Computed values

## Hf (P63/mmc), Cu hopping between interstitial positions
PBEsol on r²SCAN geometries results
remark: not checked against measurements; a lower path may be missing; activation energies built on it missed their lab check
diffusion barrier along [001]: 0.44 eV
upper bound on the barrier to 3D long-range migration, Em: 0.44 eV

## a free-standing (001) film of 8 cation layers cut from polar orthorhombic (Pca21) ZrO2, polar axis c, bare, faces named by its polarization as cut
r²SCAN+rVV10 results
remark: not checked against measurements; the film left that phase as it relaxed, and what it became depends on the search
effective coordination number (ECoN) of cation layer 1 from the positive polar face: 4.8
effective coordination number (ECoN) of cation layer 2 from the positive polar face: 6.2
effective coordination number (ECoN) of cation layer 3 from the positive polar face: 6.5
effective coordination number (ECoN) of cation layer 4 from the positive polar face: 6.6
effective coordination number (ECoN) of cation layer 5 from the positive polar face: 6.5
effective coordination number (ECoN) of cation layer 6 from the positive polar face: 6.3

## bare CoSi2(111), ending in a Si-Co-Si trilayer, C atom (bonded to H, O and 2 C) of intact adsorbed AlMe2(OiPr), coverage 0.91 per nm²
r²SCAN ΔSCF on r²SCAN+rVV10 geometries results
remark: its lab check passed, but had no case like this; at best metastable, as a reacted form is lower
C 1s binding energy (referenced to the Fermi level, calibrated to one measured line): 286.09 eV

## Si0.75Ge0.25(001) 2×1 surface with spectator H adatoms away from the reaction site, its in-plane lattice fixed to that of Si (−1.0% strain), reaction Cl* + H* → HCl(g) (recombinative desorption) at the two atoms of one dimer (Si-Cl and Si-H), 2.36 nm² simulation cell
transition-state theory on ωB97M-V//r²SCAN+rVV10 results
remark: r2SCAN+rVV10 missed its lab check on barriers; one random arrangement of the alloy; the products lie above the transition state; the saddle may be that of another motion
log10 k (k in s⁻¹) at 400 °C: -6.5
log10 k (k in s⁻¹) at 600 °C: -1.6
log10 k (k in s⁻¹) at 800 °C: 1.5
log10 k (k in s⁻¹) at 1000 °C: 3.6

## O-vacancy defect near the Al2O3–In0.5Ga0.5As(001) (cation-terminated) interface, 5.8 Å into the amorphous Al2O3 from interface 2, the lower cation-terminated (001) face of In0.5Ga0.5As against Al2O3, at a site bonded to 3 Al
HSE results
remark: one site in one model; this method missed its lab check
27Al isotropic hyperfine interaction at the main spin-bearing atom, charge state +1: 443.5 MHz

## gaseous Ti(NH2)(NMe2), name: amido(dimethylamido)titanium
ωB97M-V//ωB97X-D3(BJ) results
remark: a structure keeps a stray imaginary mode
GS spin multiplicity: 3

## InGaZnO4 (amorphous, quench rate = 270 K/ps), In atom (with a share of the trapped electrons; neighbours O at 2.06, 2.15 and 2.23 Å; nearest metal Ga at 2.57 Å; 3.79 Å from the defect) at interstitial H (charge -1; as a hydroxyl; nearest metals Zn at 2.6 Å, Zn at 2.7 Å, Zn at 2.8 Å, In at 2.9 Å and In at 3.3 Å)
HSE06 on r²SCAN geometries results
remark: such values missed their lab check, which had only other elements; a learned potential made the glass; metals trap two of the electrons, and in HSE06 such forms are almost never as stable as charge +1; includes a lasting rearrangement of the glass
C_Q(¹¹⁵In): -375 MHz
quadrupolar asymmetry: 0.33

## clean (110) surface of molybdenum, surface Mo atom (bonded to 10 Mo, and to O of the adsorbate; 0.1 Å above the adsorbate-free surface's top heavy atom; one of 6 alike) beside intact adsorbed RuO4, at a coverage of 0.89/nm²
r²SCAN+rVV10 results
remark: partly dissociated, with a bond stretched by over 18%; at best metastable, as a reacted form is lower
shortest Mo–Mo bond length: 2.66 Å
longest Mo–Mo bond length: 3.21 Å
r(Mo_surf–O_ads): 2.16 Å

## reaction IrH(PF3)* → IrH* + PF3* on Si-terminated IrSi(011) (axes b < a < c)
harmonic transition-state theory on optB88-vdW//rev-vdW-DF2 results
remark: the same calculation in rev-vdW-DF2 missed its lab check on barriers; a much lower path may exist; only an estimate, as no saddle converged
log10 kf(200 °C) in s⁻¹: -7.2
log10 kf(300 °C) in s⁻¹: -3.8
log10 kf(400 °C) in s⁻¹: -1.3
log10 of the reverse rate coefficient in s⁻¹ per surface site at 300 °C, for unit coverages of the reacting species: 5.1

## ScAl7N8 (Cm), interstitial Zn, an ordered alloy, in the growth that favours it most, with chemical potentials relative to the elements of 0 eV for Zn
r²SCAN with HSE06 band edges results
remark: a lower state may be missing; an unsure finite-size correction; not checked against measurements
ΔEf(q = -4) with the Fermi energy at the VBM: 28.45 eV

## H-terminated Si(100)-(2×1) (one H per dimer atom), band of the symmetric C-H stretch of CH3 bonded to N (3 modes per cell) at the reacting site after the step Si-H* + Hf(NEtMe)4 → Si-Hf(NEtMe)3* + HNEtMe, slab model with a cell area of 1.2 nm²
r²SCAN+rVV10 results
remark: the product may have lower forms
intensity-weighted band centre (harmonic): 2942 1/cm
anharmonic wavenumber estimated from a Morse potential: 2810 1/cm
harmonic wavenumber ν̃ of the deuterated analogue (D instead of H): 2112 1/cm

## W on Ga's site with added H near the interface of amorphous Al2O3 on amorphous InGa3Zn2O8, 0.6 Å into the amorphous InGa3Zn2O8 from interface 1
TASK results
remark: one site in one model; shallow levels aren't counted; the passivant doesn't stay bonded at the defect; includes a wider rearrangement of the stack
stable charge state q for any EF in the a-InGa3Zn2O8 gap: 4 e

## clean RuAl(110), surface Ru atom (bonded to 6 Al and 4 Ru, and to Cl and Nb of the adsorbate; 0.2 Å above the adsorbate-free surface's top heavy atom) beside reacted NbCl5 (split into Cl3Nb (on Al and Ru) and 2 × Cl (on Al and Ru)), at a coverage of 1.00/nm²
PBEsol ΔSCF on r²SCAN+rVV10 geometries results
remark: its lab check passed, but had no case like this; other products may be lower
Ru 3d5/2 relative binding energy (substrate line set to zero): 0.34 eV

## a-In-Ga-Zn-O (In:Ga:Zn = 2:1:3) containing an H_i defect, mean over 5 sites with 1 In + 1 Ga + 1 Zn around the hydroxyl's O
HSE results
remark: a learned potential made the glass; not checked against measurements
minimum single-hop proton migration barrier to another O, q = +1: 0.46 eV

## hcp Ru(0001) / 11 atomic planes of Ta-terminated WC-type TaN(0001) / hcp Ru(0001) junction, lowest layer named first, shared in-plane supercell holding 16:13:16 surface cells, peak strain 1.4%, angle between close-packed rows across the lower interface 14°, across the upper 14°
GGA-PBEsol results
remark: the same calculation in r2SCAN missed its lab check; an idealized interface
interface work of adhesion, TaN/top Ru: 5.76 J/m^2

## C2H4 adsorbed on Ru/Si-terminated CsCl-type RuSi(110)
r²SCAN+rVV10//rev-vdW-DF2 results
remark: the same calculation in rev-vdW-DF2 missed its lab check on binding energies
adsorption free energy in the harmonic approximation at 200 °C and 10 Pa: 0.13 eV
adsorption free energy in the harmonic approximation at 300 °C and 10 Pa: 0.37 eV
adsorption free energy in the harmonic approximation at 400 °C and 10 Pa: 0.61 eV

## bare (001)-oriented monoclinic WO3 surface, ordered monolayer of the phosphonic acid C18H39O3P (R-PO(OH)2 → RPO3H* + H*, R = octadecyl, H* on a surface anion)
optB88-vdW on rev-vdW-DF2 geometries results
remark: this kind of calculation missed its lab check; at one density or more, protons moved, so the layer isn't quite the equation's product
preferred areal density based on per-molecule energy (1.84 versus 3.69): 3.69 molecules/nm²

## SiGe (F-43m) with B on 6.25% of the Si sites (1.5×10²¹ cm⁻³), ordered alloy, periodic array of neutral dopants, at the undoped r2SCAN lattice, no spin-orbit coupling
HSE06 on r²SCAN geometries results
remark: not checked against measurements
host-core-aligned shift of the valence band maximum (VBM) with doping: 0.165 eV
fraction of spectral weight preserved at the valence band edge: 99 %
B character of the VBM: 3.4 %
change in CBM energy due to doping, with the host atom cores as reference: 0.109 eV
band-unfolding weight of the CBM state: 99 %
B contribution to the conduction band minimum: 1.4 %

## the gas-phase dissociative electron attachment e⁻ + YH(OEt)2 → YH(OEt)⁻ + OEt
PBE0-D3(BJ)//ωB97X-D3(BJ) results
remark: not checked against measurements; a structure keeps a stray imaginary mode
thermochemical threshold at 0 K: 3.95 eV

## bare bixbyite In2O3(111), reaction HfCl4 → HfCl3* + Cl* (dissociative adsorption), 1.78 nm² simulation cell
RPBE//r²SCAN+rVV10 results
remark: not checked against measurements
reaction energy for the lowest-energy site found, from separated reactants to product: -1.54 eV

## dissociative ionization of gas-phase BH2(OH2) by electron impact to give BH(OH2)⁺ + H + 2e⁻
PBE0-D3(BJ)//ωB97X-D3(BJ) results
remark: not checked against measurements; the neutral has a lower form
thermochemical threshold at 0 K: 10.35 eV

## slab model of the monoclinic HfO2 (-111) surface (P21/c, free-standing, 5 cation layers), 3 NH3 adsorbed on each surface per 44 Å² cell
one-shot HSE06 on r²SCAN+rVV10 orbitals and geometries results
remark: this method missed its lab check; sensitive to the arrangement of H; the k-mesh can miss a band edge
E_vac − E_VBM(bulk) averaged over both surfaces: 5.21 eV

## CH2C(O)CHC(CH2)O(ads) → CH2C(O)CHC(CH)O(ads) + H(ads) on Rh(111) at a N precoverage of 4.0 nm⁻², periodic surface cell of 1.01 square nanometres
harmonic transition-state theory on r²SCAN+rVV10//rev-vdW-DF2 results
remark: the same calculation in rev-vdW-DF2 missed its lab check on clean surfaces' barriers; the slab's lower magnetic state isn't used
log10 kf(200 °C) in s⁻¹: 0.5
log10 kf(300 °C) in s⁻¹: 2.8
log10 kf(400 °C) in s⁻¹: 4.5
log10 of the reverse rate coefficient in s⁻¹ per surface site at 300 °C, for unit coverages of the reacting species: 9.5

## free-standing 2H-WSe2 monolayer with Hf at the Se site
rev-vdW-DF2 results
remark: a lower bound, as the guest's own compounds aren't counted; not checked against measurements
formation energy of the neutral defect (W-rich, Hf from hcp Hf): 2.15 eV
formation energy of the neutral defect (Se-rich, Hf from hcp Hf): 2.89 eV